Calculated properties

Within GGA-PBEsol, orthorhombic Ti3NbC4 (No. 47) is found to have a unit cell dimension a of 3.071 Å, a lattice parameter b of 4.335 Å and a cell length c of 6.130 Å.
Within HSE06@PBE, cubic RbCsGeF6(110) (No. 216) (6.4 Å film) is found to have a computed lowest direct band-gap energy E_dir of 8.244 eV.
cubic HfPbSrBaO6 (No. 216) was studied in GGA-PBEsol, where its ΔH_f equals -2.6 eV atom⁻¹.
orthorhombic niobium diboride (No. 65) was studied in optB88-vdW, where its D(E) averaged from about 0.4 eV below to about 0.4 eV above E_F equals 0.351 states/eV per atom.
A sheet of LiAgReI6 (R3) (1 layer) was studied in rev-vdW-DF2, where its EA equals 5.4 eV.
B31 nickel monosilicide(100) (10.2 Å film) was studied in GGA-PBEsol, where its work function Φ equals 4.9 eV. Measurements on NiSi (Pnma) find a work function of 4.84 eV (approximate value).
Within HSE06@PBE, rhombohedral MoZrLi2O6(11-20) (No. 148) (7.6 Å film) is found to have an EA of 4.0 eV.
Within DFT-LDA, monoclinic WZnCaSrO6 (No. 7) is found to have a hole eff. mass (directional harmonic avg.) of 0.864 mₑ and an alloy formation enthalpy from the P21/c parent compounds Sr2ZnWO6 and Ca2ZnWO6 of 10.48 meV atom⁻¹.
monoclinic HgCd3Pb2Se2Te4 (No. 8) was studied in GGA-PBEsol, where its atomic volume equals 32 Å³ per atom.
Within r2SCAN+rVV10, a neutral Fe-on-Co antisite in Fe3CoB2 (Fmm2) (under +1.6% of biaxial strain in the (010) plane ({110} on the underlying tetragonal axes), 24-atom cell) is found to have a D(E) averaged from about 0.4 eV below to about 0.4 eV above E_F of 0.532 states/eV per atom, a DOS spin polarization near E_F of -39.96 %, a net magnetic moment of the simulation cell (spin only) of 32.51 Bohr magnetons and a largest local spin magnetic moment μ_spin of 2.327 Bohr magnetons.
The (11-20) surface of Ga2AlPSb2 (P3m1) (8.4 Å film) was studied in GGA-PBEsol, where its computed energy gap equals 0.7 eV.
tetragonal niobium disulfide(001) (No. 136) (8.2 Å film) was studied in vdW-DF-C09, where its computed energy gap equals 0.0 eV. In experiments on bulk NbS2 (phase not stated), the band gap is 0 eV (a metal, no gap).
Within GGA-PBE, YScN2 (P4/mmm) is found to have a modulus of rigidity (Hill average) of 132.9 GPa, a Young's modulus E in the Hill approximation of 317.7 GPa, a C11 of 352.1 GPa, a C12 of 78.08 GPa, a C13 of 89.52 GPa and a C33 of 345.7 GPa.
Neutral carbon at an interstitial site (C_i) in A15 niobium-tin (No. 223) (32-atom cell, Sn-rich) was studied in GGA-PBE, where its ΔE_f equals 0.9 eV.
Within BLYP, the (11-20) surface of ZnSnAsSb (R3m) (6.4 Å film) (remark: doubtful: it includes the strain energy of another functional's geometry) is found to have a surface energy per unit area of 0.3 J/m².
Within GGA-PBEsol, a (11-20)-oriented slab of ZrHf (about 10 Å thick) is found to have a work function Φ of 3.2 eV.